Calculated properties

Within HSEsol, a (11-20) film of MgCd2HgTe4 (about 9 Å thick, with Se for the outermost Te) is found to have a calculated minimum direct band gap of 1.817 eV.
Within HSE06 hybrid DFT, SnCuAu4Mg2 (#166) is found to have a DOS near E_F (about ±0.4 eV) of 0.241 states/eV per atom.
The point defect Al_Co (site 3 of 4) in Cu3Ni3Co4 (#156) (25% Al) was studied in r2SCAN meta-GGA, where its DOS near E_F (about ±0.4 eV) equals 0.835 states/eV per atom, its spin polarization around the Fermi energy equals -53.42 %, its total spin magnetic moment of the cell equals 6.28 μ_B and its largest local spin magnetic moment μ_spin equals 1.913 μ_B.
The (110) surface of Ta2Ru (P4/mmm) (4.5 Å film) was studied in HSE06 hybrid DFT, where its calculated energy gap equals 0.00 eV.
Within r²SCAN+SOC, the (100) surface of Y5SiSe5 (C2/m) (6.1 Å film) is found to have a DOS near E_F (about ±0.2 eV) of 0.249 states/eV per atom.
Within PET-OMAD-S (machine-learned potential), K4ICl3 (#221) is found to have a VRH shear modulus G of 8.46 GPa, an E_Hill of 21.63 GPa, a frequency of the highest optical mode at Γ in the computed cell of 176.2 cm^-1, a KCl–KI mixing energy (Fm-3m endmembers as reference) of 41.49 meV atom⁻¹, an isotropic Poisson ratio (VRH) of 0.279 and a polycrystalline longitudinal elastic wave velocity v_l of 3.417 km/s.
Within MS2, FeBe4Si (#216) (remark: doubtful: it includes the strain energy of another functional's geometry) is found to have an enthalpy of formation of -0.14 eV/atom.
Within r²SCAN+D3(BJ), the point defect In_W in MoWSe3Te (#164) (25% In) is found to have an a-axis lattice constant of 3.381 angstrom, a c lattice constant of 26.91 angstrom, a ⟨d⟩ from the doped site to its 6 NNs of 2.866 angstrom and a ΔV/V (per-atom volumes) of 2.451 %.
Within PET-OMat-S (machine-learned potential), ScGdGe (#139) is found to have an enthalpy of formation of -0.73 eV/atom.
The point defect Zn_Cd in CdAgCsTe2 (#119) (1 in 5) was studied in HSE06 hybrid DFT, where its calculated widest band gap in the vicinity of the Fermi level equals 1.750 eV and its calculated energy gap between occupied and unoccupied states equals 1.750 eV.
Zn4Hg2S2TeSe3 (#8) was studied in DFT (PBEsol), where its average bond length from Se to its 4 closest atoms equals 2.546 angstrom and its average bond length from Te to its 4 closest atoms equals 2.626 angstrom.
Within DFT (PBEsol), the (100) Al4Ca surface (#139) (10.7 Å film) is found to have a calculated energy gap of 0.00 eV.